When the recoil ejection of Cl from the surface of a-HfO2 carrying 6.7 OH nm⁻², 1.7 nm⁻² of which were then replaced by Cl (1.19 nm² slab at 0 K, Cl launched along the outward normal from 2.32 Å below the top atom, 2 bonds to substrate Hf) is calculated with PBEsol on r2SCAN geometries (remark: not checked against measurements; a learned potential made the glass), the unrelaxed removal energy of neutral Cl (all atoms fixed) is 5.87 eV. When the recoil ejection of F from the surface of surface obtained by adding 0.8 HF units per nm² to clean Ge(100) with p(2×2) dimer buckling (1.28 nm² slab at 0 K, outermost F launched along the outward normal, 1 bond to substrate Ge) is calculated with r2SCAN+rVV10 on r2SCAN geometries (remark: the same calculation in r2SCAN missed its lab check on differences between elements' cohesive energies), the unrelaxed removal energy of neutral F (all atoms fixed) is 4.90 eV. When the recoil ejection of GaBr from the surface of rearranged form of amorphous InGaZnO4 with OH, then modified (OH replaced by Br: 5.2 per nm²) (kick along the outward normal to the group GaBr as a whole with ligands that it shared with its neighbours, which has 4 Ga-O and 1 Br-In bonds to the surface and whose Ga lies 2.33 Å below the highest atom, 1.16 nm² cell at 0 K) is calculated with HSE06 on r2SCAN geometries (remark: not checked against measurements; a learned potential made the glass), the E_removal (neutral GaBr to infinite separation, unrelaxed) is 9.52 eV. We ran PBEsol on r2SCAN geometries on the recoil ejection of Si from the surface of Cl-Si(111) with one Si-Cl bond on each topmost Si atom (outward normal recoil of Si (4 Si-Si surface bonds, depth 2.83 Å below the top atom), cell area 1.15 nm², 0 K) (remark: the same calculation in r2SCAN missed its lab check on differences between elements' cohesive energies) and found that its unrelaxed removal energy of neutral Si (all atoms fixed) is 8.88 eV.